Calculated properties

At the DFT-HSE06 level, amorphous gallium zinc oxide (Ga:Zn = 1:1 in atomic ratio) with interstitial hydrogen (site-averaged (9 sites), 2 Zn around each site) (remark: a learned potential made the glass; not checked against measurements; in r2SCAN it would probably ionise first at some sites; a larger cell would probably lower r2SCAN's barrier at some sites) shows a smallest single-jump barrier for metal-bonded H to form a hydroxyl group, charge state -1 of 1.48 eV.